Calculations on Ag1 Mo1 Na1 O4 (Imma) with r2SCAN meta-GGA yield a calculated density of 4.98 g/cm3, an energy above the convex hull of competing phases of -1 meV atom⁻¹ and an E_coh of 4.77 eV per atom.

Calculations on Ge3 N12 Nb14 (P6̄m2) with GGA-PBEsol yield a calculated density of 8.38 g/cm3, an energy above the convex hull of competing phases of 84 meV atom⁻¹ and a density of states at the Fermi level of 0.32 per eV per atom.